Simulation summary

With r2SCAN+U, we obtain for Na4UMo4O16 (space group I41/a, tetragonal) an abs(CQ) for Mo of 2.00 MHz and a highest pure quadrupole resonance frequency of molybdenum of 0.563 MHz.

With r2SCAN meta-GGA, we obtain for NaBH4 (space group Pnma, orthorhombic) an abs(CQ) for B of 0.054 MHz and a highest pure quadrupole resonance frequency of boron of 0.028 MHz.

Calculations on BaSrPI (space group R3m) with r2SCAN+rVV10 yield an abs(CQ) for Sr of 26.1 MHz, a highest pure quadrupole resonance frequency of strontium of 4.35 MHz, an electric field gradient Vzz at P of 1.30 ×10²¹ V/m², a P-site field-gradient asymmetry parameter of 0.00, an electric field gradient Vzz at I of 1.57 ×10²¹ V/m² and an I-site field-gradient asymmetry parameter of 0.00.

With r2SCAN meta-GGA, we obtain for TaCuGa (space group I4/mmm, tetragonal) an abs(CQ) for Cu of 7.91 MHz, a highest pure quadrupole resonance frequency of copper of 4.27 MHz, an electric field gradient Vzz at Ga of 1.23 ×10²¹ V/m², a Ga-site field-gradient asymmetry parameter of 0.00, an abs(CQ) for Ga of 5.09 MHz and a highest pure quadrupole resonance frequency of gallium of 2.54 MHz.

Calculations on La2Pt4In3Ge (space group P-4m2, tetragonal) with r2SCAN meta-GGA yield an abs(CQ) for Ge of 15.2 MHz and a highest pure quadrupole resonance frequency of germanium of 2.53 MHz.

Calculations on Na3MnAs2 (space group Ibam, orthorhombic) with r2SCAN meta-GGA yield an abs(CQ) for As of 38.8 MHz and a highest pure quadrupole resonance frequency of arsenic of 20.0 MHz.

Calculations on Mn2TaSe6 (space group C2/m, monoclinic) with r2SCAN+rVV10 yield an abs(CQ) for Ta of 1190 MHz and a highest pure quadrupole resonance frequency of tantalum of 251 MHz.

Calculations on Co2AlB2 (space group P4/mbm, tetragonal) with r2SCAN meta-GGA yield an abs(CQ) for Al of 0.961 MHz, a highest pure quadrupole resonance frequency of aluminum of 0.266 MHz, an electric field gradient Vzz at B of -0.67 ×10²¹ V/m², a B-site field-gradient asymmetry parameter of 0.68, an abs(CQ) for B of 0.655 MHz and a highest pure quadrupole resonance frequency of boron of 0.352 MHz.